Calculated properties

Q: What does transition-state theory on r2SCAN+rVV10 (no better than guessing on published processes) give for the initial uptake of BCl3 with no inhibitor on bare Si0.5Ge0.5(100), with buckled dimers (p(2×2)) versus amorphous SiO2 with 4.1 OH per nm² (P_prec = 10 Pa) (remark: this method missed its lab check on sticking probabilities; first steps on ideal surfaces, not a film's selectivity; one patch of a glass that a learned potential made; the limits are for a further step that takes 1 s or no time; the slab has a lower form; this approach missed its lab check on selectivity; uptake on bare SiGe may be too high)?
A: The lower bound on the uptake rate ratio of bare SiGe to SiO2 at 400 °C (in orders of magnitude) is -1.7, the lower bound on the uptake rate ratio of bare SiGe to SiO2 at 500 °C (in orders of magnitude) is -3.1, the lower bound on the uptake rate ratio of bare SiGe to SiO2 at 600 °C (in orders of magnitude) is -4.1, the upper bound of the log10 uptake rate on bare SiGe relative to SiO2 at 400 °C is 0.5, the upper bound of the log10 uptake rate on bare SiGe relative to SiO2 at 500 °C is 0.9 and the upper bound of the log10 uptake rate on bare SiGe relative to SiO2 at 600 °C is 1.2.